Simulation summary

Ni2SbTe2 (space group P6_3/mmc), Mn-on-Ni substitution, doped with 8.33% manganese
functional: LDA
density of states within about 0.4 eV of the Fermi level: 0.555 states/eV per atom
spin polarisation near the Fermi level: -0.85 %
net spin moment of the cell: 3.105 μB
largest spin moment on one atom: 3.331 μB

SrMn2As2 (space group P-3m1), P-on-As substitution, 1 in every 12 substituted
functional: r2SCAN
remark: not the ground state
density of states within about 0.4 eV of the Fermi level: 0.702 states/eV per atom
spin polarisation near the Fermi level: -29.63 %
net spin moment of the cell: 37.45 μB
largest spin moment on one atom: 3.168 μB

NbWS4 (space group P-6m2), Sc-on-Nb substitution, doped with 25% scandium
functional: GFN1-xTB (tight binding)
remark: doubtful: the average over energy may be far from the value at the Fermi level itself, and can even change the other way
density of states within about 0.4 eV of the Fermi level: 0.415 states/eV per atom

Mo3ReS5Se3 (space group Pm), As substituting for Se (site 2 of 3), 1 in 6
functional: GFN1-xTB (tight binding)
remark: doubtful: it relaxed to a cell whose proportions differ from the given one's by over 8%
density of states within about 0.4 eV of the Fermi level: 0.213 states/eV per atom